First-principles data

When the ligand transfer F* + GeCl4 → Cl* + GeFCl3, which hands Cl to a top Zn atom (originally bonded to 4 F and 1 O) on fluorinated wurtzite ZnO(10-10), with 11.9 F per nm² (1.34 nm² cell) is calculated with r2SCAN+rVV10 (remark: the surface is metastable, as it has a lower form), the interatomic Cl-Zn distance in the activated complex (bond made by the reaction) is 2.47 Å, the interatomic Ge-F distance in the activated complex (bond made by the reaction) is 2.09 Å, the Ge-Cl separation at the saddle point (bond broken in the reaction) is 2.26 Å, the F-Zn separation at the saddle point (bond broken in the reaction) is 2.55 Å and the ω_imag at the TS, lower bound on its absolute value is 37 1/cm.